Computed values

[LAK] V9O17 (P-1): net magnetic moment μ = 0.42 μB/atom
[GGA-PBEsol] KUCuS3 (Cmcm): largest Cu–ligand distance in the first coordination shell = 2.344 angstrom
[MS0] cubic Pb2ScNbO6: harmonic average of the effective mass of holes over crystal directions = 0.470 m_e
[GGA-PBEsol] ScVCr2O6 (R3) (remark: not the ground state): enthalpy of formation = -2.45 eV per atom